DFT results

hydrogen interstitial (H_i) in amorphous In-Ga oxide with In:Ga = 1:2, Fermi level at the conduction band minimum, against ½H2; HSE06 (relaxed in HSE06) (remark: a learned potential made the glass; not checked against measurements); standard deviation of the defect formation energy across sites (q = +1) 0.28 eV; standard deviation of the formation energy over sites in charge state -1 (only hydride configurations counted for charge -1) 0.29 eV
elementary step *AlH3Cl + *RuCl3 → *RuHCl3 + *AlH2Cl on the Ru(0001) surface; RPBE//rev-vdW-DF2 (remark: only an estimate, as no saddle converged); barrier height from the separately adsorbed reactants 0.77 eV